Computed values

Formula; System; Theory; Remark; Result
antimony-doped Si₃Ge (P-4m2) containing 1.9×10²⁰ cm⁻³ of substitutional Sb_Si (0.521% of that sublattice); ordered alloy, periodic array of neutral dopants, site beside 2 Si and 2 Ge, at the undoped r2SCAN lattice, site symmetry mm2, no spin-orbit coupling; LAK on r²SCAN geometries; "not checked against measurements; another form is close in energy, and other methods may prefer it"; "energy of the conduction valley at 0.33 of the way from Γ to Z relative to the band edge (undoped host) 0.156 eV; change on doping in the energy of the conduction valley at 0.33 of the way from Γ to Z relative to the band edge 0.000 eV"
selenium-doped Si₃Ge (P-4m2) containing 7.5×10²⁰ cm⁻³ of substitutional Se_Si (2.08% of that sublattice); ordered alloy, periodic array of neutral dopants, site beside 2 Si and 2 Ge, at the undoped r2SCAN lattice, site symmetry mm2, no spin-orbit coupling; TASK on r²SCAN geometries; "not checked against measurements; another form is close in energy, and other methods may prefer it; its carriers are neither clearly free nor bound"; energy of the conduction valley at 0.33 of the way from Γ to Z relative to the band edge (undoped host) 0.254 eV